First-principles data

Task: estimate the DFT (PBEsol) result for ZrMnZn2Cu2 (Imm2, no. 44).
Answer: energy of mixing ΔE_mix (reference states: ZrMnZn4 and ZrMnCu4, both in space group F-43m) -31.13 meV per atom, Hill shear modulus 68.63 GPa, modulus of elasticity (Hill average) 176.1 GPa, maximum zone-centre vibrational frequency of the computational cell 335.6 cm-1, Hill-averaged Poisson ratio 0.283 and polycrystalline longitudinal elastic wave velocity v_l 5.312 km s⁻¹